* rock-salt lanthanum phosphide in No. 225, (001) plane strained biaxially by -1.2%: PET-OMat-S (machine-learned potential) energy relative to the unstrained cell 4.478 meV/atom, mean in-plane stress, positive in tension -2.204 GPa